Calculated properties

Compound & Space group & Case & Method & Result \\
\hline
SnSiC$_2$ & P6$_3$mc, hexagonal & (10$\bar{1}$0) face, 8.7 Å thick & MACE-MPA-0+D3(BJ) (machine-learned potential) & surface formation energy 1.41 J m⁻² \\
α-quartz silicon dioxide & - & Sb incorporated on the Si sublattice, with 16.7% antimony & PBE & net μ$_{spin}$ per cell 1 μ_B; largest on-site spin moment 0.489 μ_B \\